DFT results

At the DFT (r2SCAN) level, the Sr-Pd-In-Ga compound SrPd2InGa2 (No. 164) shows a Re ε_r at 633 nm wavelength of -5.1 and an imaginary permittivity ε″ at 633 nm of 12.

According to DFT (r2SCAN), the Ti-Pd-Zn compound TiPd6Zn5 (No. 10) has a Re ε_r at 633 nm wavelength of -3.8 and an imaginary permittivity ε″ at 633 nm of 26.

At the DFT (r2SCAN) level, La4YSc3Se8 (lanthanum yttrium scandium selenide) (No. 166) shows a Re ε_r at 633 nm wavelength of -2.3 and an imaginary permittivity ε″ at 633 nm of 2.8.

According to DFT (r2SCAN), Zn5Al4 (I4/mmm) has a Re ε_r at 633 nm wavelength of -16 and an imaginary permittivity ε″ at 633 nm of 26.